PF3/NiSi(111) with mixed Ni/Si termination; rev-vdW-DF2; shortest P–Ni bond length between adsorbate and surface 2.10 Å; intra-adsorbate F–P bond length 1.58 Å
PF2 on Ni-terminated delta-Ni2Si(100) (axes b < a < c); rev-vdW-DF2; shortest P–Ni bond length between adsorbate and surface 2.18 Å; shortest P–Si bond length between adsorbate and surface 2.77 Å; longest fluorine-phosphorus bond length in the adsorbate 1.61 Å